DFT results

At the MACE-MPA-0 (machine-learned potential) level, Cu4La2P3 (I-4m2, #119) shows a Hill-averaged shear modulus G_H of 40.72 GPa, a Hill-averaged Young's modulus of 106.4 GPa, an elastic tensor component C11 of 159.2 GPa, an elastic tensor component C12 of 66.07 GPa, an elastic tensor component C13 of 51.44 GPa and an elastic tensor component C33 of 170.9 GPa.
According to rVV10, ordered ZrS0.2Se1.8 (P3m1, #156) has a Hill-averaged shear modulus G_H of 22.63 GPa, a Hill-averaged Young's modulus of 56.10 GPa, an elastic tensor component C11 of 108.5 GPa, an elastic tensor component C12 of 24.27 GPa and an elastic tensor component C13 of 11.77 GPa.
At the DFT-r2SCAN level, CsRbPtCl4Br2 (I-4m2) shows a Hill-averaged shear modulus G_H of 7.51 GPa, a Hill-averaged Young's modulus of 18.90 GPa, an elastic tensor component C11 of 24.04 GPa, an elastic tensor component C12 of 6.36 GPa and an elastic tensor component C13 of 9.59 GPa.
According to PET-MAD-S 1.6 (machine-learned potential), Cu2NbTi3 (P4/mmm, #123) has a Hill-averaged shear modulus G_H of 34.31 GPa, a Hill-averaged Young's modulus of 94.22 GPa, an elastic tensor component C11 of 152.7 GPa, an elastic tensor component C12 of 128.1 GPa, an elastic tensor component C13 of 111.0 GPa and an elastic tensor component C33 of 127.4 GPa.
According to MACE-MPA-0 (machine-learned potential), CuW4MoTa6 (Imm2, #44) has a Hill-averaged shear modulus G_H of 90.77 GPa, a Hill-averaged Young's modulus of 245.0 GPa, a Poisson's ratio from the Hill-averaged bulk and shear moduli of 0.349, a polycrystalline longitudinal sound velocity of 4.898 km/s, a transverse acoustic velocity v_T in polycrystalline form of 2.357 km/s and an elastic-constant Debye temperature T_D of 308.2 K.
According to PET-OMat-S (machine-learned potential), W7Mo2 (P-3m1, #164) has a Hill-averaged shear modulus G_H of 137.6 GPa, a Hill-averaged Young's modulus of 355.5 GPa, an elastic tensor component C11 of 463.7 GPa, an elastic tensor component C12 of 190.5 GPa, an elastic tensor component C13 of 198.0 GPa and an elastic tensor component C33 of 457.8 GPa.
At the rVV10 level, CdI2-type nickel(IV) oxide shows a Hill-averaged shear modulus G_H of 46.46 GPa, a Hill-averaged Young's modulus of 116.6 GPa, an elastic tensor component C11 of 342.7 GPa, an elastic tensor component C12 of 84.71 GPa and an elastic tensor component C13 of 25.47 GPa.
At the PET-OMAD-S (machine-learned potential) level, ordered Sr0.5Ca0.5S2 (P4/nbm, #125) shows a Hill-averaged shear modulus G_H of 33.64 GPa, a Hill-averaged Young's modulus of 84.00 GPa, an elastic tensor component C11 of 92.48 GPa, an elastic tensor component C12 of 54.59 GPa, an elastic tensor component C13 of 28.18 GPa and an elastic tensor component C33 of 96.71 GPa.